hydroxylated α-Al2O3(0001) (15.3 bridging OH/nm²), surface Al atom (bonded to 5 O; 1.4 Å below the adsorbate-free surface's top heavy atom) beside the adsorbed product of the step O-H* + MoCl5 → O-MoCl4* + HCl, coverage 0.73 per nm² by r²SCAN+rVV10 (remark: the product may have lower forms) => smallest bonded Al–O distance 1.79 Å, maximum Al–O bond length 1.88 Å